DFT results

decomposition of surface-bound SiH(CH3)3 to surface-bound Si(CH3)3 and hydrogen adatom on Ru(0001); r2SCAN+rVV10//rev-vdW-DF2 (remark: the same calculation in rev-vdW-DF2 missed its lab check; it probably has a faster way to split; the saddle is mainly another motion than the bond's breaking); reaction barrier measured from the adsorbed reactant 0.17 eV; Ea,app (from the gas-phase reactant) -0.41 eV
decomposition of surface-bound CH2CHCHC to surface-bound CHCHCHC and hydrogen adatom on Rh(211); RPBE//rev-vdW-DF2; reaction barrier measured from the adsorbed reactant 0.80 eV